DFT results

BeMnTe2 [I-42d] by r2SCAN -> magnetic moment 0.00 Bohr magnetons per atom
GdS6ScY2 [C2/m] by PBEsol -> magnetic moment 0.70 Bohr magnetons per atom
Ni5Pt4 [I4/mmm] by PBEsol (remark: doubtful) -> magnetic moment 0.49 Bohr magnetons per atom
Ag4Co3Sr2 [Fmmm] by r2SCAN (remark: not the ground state) -> magnetic moment 0.49 Bohr magnetons per atom
IrCo2GeSi2 [Amm2] by PBEsol -> magnetic moment 0.07 Bohr magnetons per atom
Fe2Co2Cu5Au3 [Cm], -1% biaxial strain in the (001) plane by HSE12s -> magnetic moment 0.94 Bohr magnetons per atom
CrPt5 [P4/mmm], +1% biaxial strain in the (001) plane by vdW-DF2 (remark: doubtful) -> magnetic moment 0.39 Bohr magnetons per atom
CrRh3 [Pm-3m] by LDA -> magnetic moment 0.29 Bohr magnetons per atom
CrGeO4 [P-42_1m], on the lattice of MoGeO4 by r2SCAN -> magnetic moment 0.33 Bohr magnetons per atom
Co4NbPt [F-43m] by LDA -> magnetic moment 0.64 Bohr magnetons per atom
BiCrPt6 [P4/mmm] by rSCAN -> magnetic moment 0.48 Bohr magnetons per atom
Co2Fe3Pd2 [Imm2] by HLE17 -> magnetic moment 1.82 Bohr magnetons per atom
BaCrO6SnSr [F-43m], +1.5% biaxial strain in the (001) plane by r2SCAN -> magnetic moment 0.20 Bohr magnetons per atom
CdCuO2 [I-42d] by MS1 -> magnetic moment 0.25 Bohr magnetons per atom
BMnPb [P2_1/m], spins up-down-up-down by r2SCAN -> magnetic moment 0.00 Bohr magnetons per atom
NaHoO2 [R-3m] by LDA -> magnetic moment 1.00 Bohr magnetons per atom
Ba3CrO9Ta2 [P-3m1], +2% uniaxial strain along [0001], other dimensions held by PBEsol -> magnetic moment 0.13 Bohr magnetons per atom
CoCu5 [P2/m] by optB88-vdW+SOC -> magnetic moment 0.20 Bohr magnetons per atom
NOVY [P4/mmm] by mTASK -> magnetic moment 0.00 Bohr magnetons per atom
NpTe2 [P4/nmm] by r²SCAN+SOC -> magnetic moment 1.28 Bohr magnetons per atom
O6Ta2V [P4_2/mnm], +3% biaxial strain in the (001) plane, other dimensions held by r²SCANh (remark: not the ground state) -> magnetic moment 0.33 Bohr magnetons per atom
Fe2K6O5 [Cm], -0.8% uniaxial strain along [001] by HSE06 -> magnetic moment 0.00 Bohr magnetons per atom
Ag2CoSnS4 [I-4], +1% biaxial strain in the (001) plane by AK13 -> magnetic moment 0.00 Bohr magnetons per atom
Sr4Hf3RuO12 [P4/mmm], on the lattice of Ba4Hf3RuO12 by BEEF-vdW -> magnetic moment 0.11 Bohr magnetons per atom
CmCl3 [P6_3/m], +2.4% shear strain between [11-20] and [1-100] by HSE06 -> magnetic moment 1.75 Bohr magnetons per atom
strontium manganite [R-3c] by LDA+U+SOC (remark: not the ground state) -> magnetic moment 0.61 Bohr magnetons per atom
stannite-type CuInMn2Se4, +1% uniaxial strain along [110], other dimensions held by HSE06 -> magnetic moment 0.00 Bohr magnetons per atom
IrMn3 [I4/mmm] by SOGGA11 -> magnetic moment 0.00 Bohr magnetons per atom
H6Na3Re [Fm-3m] by r2SCAN -> magnetic moment 0.20 Bohr magnetons per atom
MnO3Ti [R3c], -2.4% biaxial strain in the (0001) plane by optB86b-vdW+U -> magnetic moment 0.00 Bohr magnetons per atom
C2CrIn2Zr3 [P3m1] by AM05 -> magnetic moment 0.21 Bohr magnetons per atom
CoFe3Si4 [R3], +3.6% biaxial strain in the (0001) plane by PBEsol -> magnetic moment 0.35 Bohr magnetons per atom